When Hf(NMe2)4 adsorbed on bare tetragonal SrTiO3(001), TiO2-ended (molecular adsorbate, areal density 0.83 nm⁻²) is calculated with r²SCAN+rVV10 (remark: partly dissociated, with a bond stretched by over 18%; the real surface's reconstruction is left out; at best metastable, as a reacted form is lower in r2SCAN+rVV10; a bond of the surface opens), the deformation energy of the surface is 3.05 eV, the deformation energy of the adsorbate is 5.19 eV, the interaction energy of the deformed adsorbate and surface is -12.61 eV and the nonlocal dispersion term of the adsorption energy is -1.16 eV.